PBE0-D3(BJ)//ωB97X-D3(BJ) run on complex of In(CH3)2Cl with BCl2CH3 formed when In(CH3)3 and BCl3 exchange ligands in the gas phase, spin singlet (remark: not checked against measurements) finished: 298 K enthalpy referenced to the isolated reactants = -154.3 kJ mol⁻¹
rev-vdW-DF2 run on reaction 5 CoSi(s) + Co(CO)4(g) → 3 Co2Si(s) + 2 SiO2(s) + 4 C(s) (remark: this method missed its lab check, putting depositions too far uphill) finished: electronic reaction energy ΔEr = -10.47 eV, ΔG at 200 °C with each gas at 1 bar = -8.65 eV, ΔG at 300 °C with each gas at 1 bar = -8.30 eV, ΔG at 400 °C with each gas at 1 bar = -7.95 eV
PBEsol ΔSCF on r2SCAN+rVV10 geometries run on hydroxylated (-111) face of monoclinic-phase HfO2 bearing 2.3 terminal and 2.3 bridging OH groups per square nanometer, surface O atom (bonded to 3 Hf, and to Hf of the adsorbate; 1.3 Å below the adsorbate-free surface's top heavy atom) beside the adsorbed product of the step O-H* + Hf(OiPr)4 → O-Hf(OiPr)3* + iPrOH, 0.76 nm⁻² coverage (remark: its lab check passed, but had no case like this; the product may have lower forms) finished: O 1s binding energy (referenced to the vacuum level of the adsorbate-free surface, calibrated to one measured line) = 535.34 eV, oxygen 1s core-electron binding energy shift (ΔCEBE) from the same level in the substrate = 0.00 eV
r2SCAN+rVV10 run on Hf2Si2O5N2 (amorphous), reaction Hf-N + H2O → Hf-OH + H-N of one molecule with one Hf-N bond, for a representative 2.12 Å Hf–N bond, attacked Hf coordinated by 3 O and 2 N, leaving N by 1 Si and 2 Hf at 99° and 135° to the bond (remark: this method missed its lab check on reaction energies; a learned potential made the glass; other bonds change too; the search is unsure in glasses with a metal; the attacked bond doesn't fully break) finished: ΔrG at 25 °C and gas partial pressures of 1 bar each = 0.76 eV, ΔrG at 400 °C and gas partial pressures of 1 bar each = 1.41 eV, ΔrG at 900 °C and gas partial pressures of 1 bar each = 2.24 eV